First-principles data

Crystal & Functional & Remark & Result \\
\hline
film of a-La0.5Ta0.5O1.22N0.52 on 4H-SiC & DFT (r2SCAN) & a learned potential made the glass & insulator density 7.178 g/cm³; insulator's optical permittivity 4.881 \\
film of a-Zr0.7La0.3O1.13N0.48 on 4H-SiC & DFT (r2SCAN) & a learned potential made the glass & insulator density 5.492 g/cm³; insulator's optical permittivity 5.115 \\
film of a-Al0.6Si0.4O1.7 on single-layer MoS2 & DFT (r2SCAN) & a learned potential made the glass; this method failed its lab check & insulator density 2.423 g/cm³; insulator's optical permittivity 2.313 \\
film of a-Ga0.9Zr0.1O1.55 on GaN & DFT (r2SCAN) & a learned potential made the glass & insulator density 5.057 g/cm³; insulator's optical permittivity 3.526 \\
film of a-P0.8La0.2O2.3 on 4H-SiC & DFT (r2SCAN) & a learned potential made the glass & insulator density 2.716 g/cm³; insulator's optical permittivity 2.275 \\
film of a-Ti0.6B0.4O1.8 on GaN & DFT (r2SCAN) & a learned potential made the glass & insulator density 2.600 g/cm³; insulator's optical permittivity 3.534 \\
film of a-Ta0.7Mg0.3O2.05 on GaN & DFT (r2SCAN) & a learned potential made the glass & insulator density 6.276 g/cm³; insulator's optical permittivity 3.546 \\
film of a-Mg0.6Zn0.4O0.86N0.1 on GaN & DFT (r2SCAN) & a learned potential made the glass & insulator density 3.851 g/cm³; insulator's optical permittivity 3.584 \\
film of a-Mg0.5Sr0.5O0.61N0.26 on GaN & DFT (r2SCAN) & a learned potential made the glass & insulator density 3.697 g/cm³ \\
amorphous Sm0.7B0.3O1.5 on Si & DFT (r2SCAN) & a learned potential made the glass; this method failed its lab check & insulator density 6.052 g/cm³; insulator's optical permittivity 3.505 \\
film of a-Mg0.8Y0.2O1.1 on 4H-SiC & DFT (r2SCAN) & a learned potential made the glass & insulator density 3.491 g/cm³; insulator's optical permittivity 3.137 \\
film of a-P0.8Be0.2O2.2 on InAlAs2 & DFT (r2SCAN) & a learned potential made the glass; this method failed its lab check & insulator density 1.964 g/cm³; insulator's optical permittivity 2.012 \\
film of a-Hf0.8Mg0.2O1.31N0.33 on GaN & DFT (r2SCAN) & a learned potential made the glass & insulator density 8.489 g/cm³; insulator's optical permittivity 4.577 \\
amorphous Hf0.8Sc0.2O1.9 on monolayer WSe2 & DFT (r2SCAN) & a learned potential made the glass; this method failed its lab check & insulator density 7.743 g/cm³; insulator's optical permittivity 3.948 \\
amorphous Zr0.7Hf0.3O1.22N0.52 on 4H-SiC & DFT (r2SCAN) & a learned potential made the glass & insulator density 6.659 g/cm³; insulator's optical permittivity 5.529 \\
amorphous Si0.6Sr0.4O1.6 on GaN & DFT (r2SCAN) & a learned potential made the glass & insulator density 3.243 g/cm³; insulator's optical permittivity 2.508 \\
film of a-BeSiO3 on GaN & DFT (r2SCAN) & a learned potential made the glass & insulator density 2.253 g/cm³; insulator's optical permittivity 2.289 \\
film of a-Zn0.6Hf0.4O1.4 on Si & DFT (r2SCAN) & a learned potential made the glass; this method failed its lab check & insulator density 7.384 g/cm³; insulator's optical permittivity 4.039 \\
amorphous Si0.7La0.3O1.85 on monolayer WS2 & DFT (r2SCAN) & a learned potential made the glass; this method failed its lab check & insulator density 3.564 g/cm³; insulator's optical permittivity 2.716 \\
amorphous Hf0.9Si0.1O1.71N0.19 on GaN & DFT (r2SCAN) & a learned potential made the glass & insulator density 8.525 g/cm³; insulator's optical permittivity 4.188 \\
film of a-Hf0.5Mg0.5O0.91N0.39 on GaN & DFT (r2SCAN) & a learned potential made the glass & insulator density 6.970 g/cm³; insulator's optical permittivity 4.348 \\
film of a-Si0.6Ca0.4O1.16N0.29 on SiGe & DFT (r2SCAN) & a learned potential made the glass; this method failed its lab check & insulator density 2.598 g/cm³; insulator's optical permittivity 2.709 \\
film of a-Zr0.8Hf0.2O2 on InAs & DFT (r2SCAN) & a learned potential made the glass; this method failed its lab check & insulator density 6.106 g/cm³; insulator's optical permittivity 4.510 \\
film of a-SiZrO4 on InGaSb2 & DFT (r2SCAN) & a learned potential made the glass; this method failed its lab check & insulator density 3.390 g/cm³; insulator's optical permittivity 2.972 \\
amorphous Ti0.6Ba0.4O1.6 on GaN & DFT (r2SCAN) & a learned potential made the glass & insulator density 4.185 g/cm³; insulator's optical permittivity 3.694 \\
film of a-Ta0.6Zr0.4O2.3 on 4H-SiC & DFT (r2SCAN) & a learned potential made the glass & insulator density 6.409 g/cm³; insulator's optical permittivity 4.076 \\
amorphous Si0.8Sm0.2O1.9 on 4H-SiC & DFT (r2SCAN) & a learned potential made the glass & insulator density 3.104 g/cm³; insulator's optical permittivity 2.392 \\
amorphous Hf0.6Mg0.4O1.6 on Si & DFT (r2SCAN) & a learned potential made the glass; this method failed its lab check & insulator density 7.271 g/cm³; insulator's optical permittivity 3.674 \\
film of a-Si0.8La0.2O1.16N0.5 on GaN & DFT (r2SCAN) & a learned potential made the glass & insulator density 3.367 g/cm³; insulator's optical permittivity 3.015 \\
film of a-Ta0.9Si0.1O2.45 on single-layer MoTe2 & DFT (r2SCAN) & a learned potential made the glass; this method failed its lab check & insulator density 6.318 g/cm³; insulator's optical permittivity 3.670 \\
film of a-Si0.9Sc0.1O1.95 on InAlAs2 & DFT (r2SCAN) & a learned potential made the glass; this method failed its lab check & insulator density 2.341 g/cm³; insulator's optical permittivity 2.259 \\
amorphous Si1O0.8N0.8 on 3C-SiC & DFT (r2SCAN) & a learned potential made the glass; this method failed its lab check & insulator density 2.489 g/cm³; insulator's optical permittivity 2.884 \\